{"formula": "low-density amorphous InGaZnO₄ (5.24 g/cm³)", "case": "In atom (bonded to 5 O; 3.81 Å from the defect) at an O vacancy holding one H (charge +1; as H on metal; the missing O was bonded to 2 Ga and 1 Zn; nearest metals Ga at 1.7 Å, Zn at 1.8 Å, Ga at 2.8 Å, Zn at 3.4 Å and Ga at 3.7 Å)", "xc": "r²SCAN", "remark": "not checked against measurements; a learned potential made the glass; the structure isn't a minimum in HSE06; includes a lasting rearrangement of the glass; without the cell's charged background, about 0.2 eV higher per unit of positive charge; with the core hole its sign may differ", "In 1s binding energy shift without final-state effects, relative to the In average in the defect-free film [eV]": 0.46, "ΔE_B(In 1s, initial state) with respect to the same site in the defect-free cell [eV]": 0.26}